bismuth scandium sulfide (BiScS3) (R3c); r2SCAN+rVV10; hole mass in the lightest direction 0.95 mₑ; hole mass in the heaviest direction 1.03 mₑ; distance from the holes' edge to the other spin's 0.00 eV; holes' distance to the next band at their edge 0.57 eV
ordered InSe0.5S2.5 (P1); r2SCAN+rVV10; hole mass in the lightest direction 1.59 mₑ; hole mass in the heaviest direction 6.31 mₑ; distance from the holes' edge to the other spin's 0.00 eV; holes' distance to the next band at their edge 0.23 eV
titanium(IV) carbonate (Ti(CO3)2) (P21/c); r2SCAN; hole mass in the lightest direction 1.67 mₑ; hole mass in the heaviest direction 3.83 mₑ; density-of-states mass of the holes 2.50 mₑ; holes' distance to the next band at their edge 0.29 eV; holes' least distance to the next band, among the states near their edge 0.05 eV; distance from the holes' edge to the other spin's 0.00 eV
barium tin sulfide (BaSnS3) (Pnma); r2SCAN+rVV10; hole mass in the lightest direction 0.67 mₑ; hole mass in the heaviest direction 12 mₑ; distance from the holes' edge to the other spin's 0.00 eV; holes' distance to the next band at their edge 0.06 eV
Zn3TeS2 (Cc); r2SCAN+rVV10; hole mass in the lightest direction 0.27 mₑ; hole mass in the heaviest direction 2.30 mₑ; distance from the holes' edge to the other spin's 0.00 eV; holes' distance to the next band at their edge 0.15 eV
zinc beryllium oxide (Zn2BeO3) (Imm2); r2SCAN; hole mass in the lightest direction 0.57 mₑ; hole mass in the heaviest direction 16.51 mₑ; distance from the holes' edge to the other spin's 0.00 eV; holes' distance to the next band at their edge 0.20 eV
strontium zinc selenide (SrZnSe2) (P-4m2); r2SCAN+rVV10; hole mass in the lightest direction 1.42 mₑ; hole mass in the heaviest direction 1.60 mₑ; distance from the holes' edge to the other spin's 0.00 eV; holes' distance to the next band at their edge 0.00 eV
gadolinium chromite (GdCrO3) (Pnma); r2SCAN+U+rVV10; hole mass in the lightest direction 3.73 mₑ; hole mass in the heaviest direction 4.16 mₑ; distance from the holes' edge to the other spin's 0.00 eV; holes' distance to the next band at their edge 0.00 eV
strontium nickel molybdate (Sr2NiMoO6) (I4/m); r2SCAN+U+rVV10; hole mass in the lightest direction 1.87 mₑ; distance from the holes' edge to the other spin's 0.00 eV; holes' distance to the next band at their edge 0.35 eV
α-SrCN2 (Pnma); r2SCAN+rVV10; hole mass in the lightest direction 0.87 mₑ; hole mass in the heaviest direction 40.91 mₑ; distance from the holes' edge to the other spin's 0.00 eV; holes' distance to the next band at their edge 0.00 eV
spinel magnesium scandium selenide (Fd-3m); r2SCAN+rVV10; hole mass in the lightest direction 0.83 mₑ; hole mass in the heaviest direction 0.83 mₑ; distance from the holes' edge to the other spin's 0.00 eV; holes' distance to the next band at their edge 0.00 eV
InNaGeSe4 (I-4); r2SCAN+rVV10; hole mass in the lightest direction 1.46 mₑ; hole mass in the heaviest direction 1.73 mₑ; distance from the holes' edge to the other spin's 0.00 eV; holes' distance to the next band at their edge 0.21 eV
2H-SiC (P63mc); r2SCAN; hole mass in the lightest direction 1.12 mₑ; hole mass in the heaviest direction 1.42 mₑ; distance from the holes' edge to the other spin's 0.00 eV; holes' distance to the next band at their edge 0.00 eV; vs expt.: SiC (6H, P63mc): hole mass = 1 m_e (p-type, Hall measurements)
magnesium zinc sulfide (Mg2ZnS3) (Cmc21); r2SCAN+rVV10; hole mass in the lightest direction 0.80 mₑ; hole mass in the heaviest direction 2.37 mₑ; distance from the holes' edge to the other spin's 0.00 eV; holes' distance to the next band at their edge 0.04 eV
BN (P63/mmc); r2SCAN+rVV10; hole mass in the lightest direction 0.74 mₑ; hole mass in the heaviest direction 1.48 mₑ; distance from the holes' edge to the other spin's 0.00 eV; holes' distance to the next band at their edge 0.79 eV
ordered Mg0.5Hg0.5Se (P-4m2); r2SCAN+rVV10; hole mass in the lightest direction 0.77 mₑ; hole mass in the heaviest direction 1.07 mₑ; distance from the holes' edge to the other spin's 0.00 eV; holes' distance to the next band at their edge 0.00 eV